Simulation summary

Cs2Bi4Se7 [P21/m], (001) surface by r²SCAN => ionization potential 5.55 eV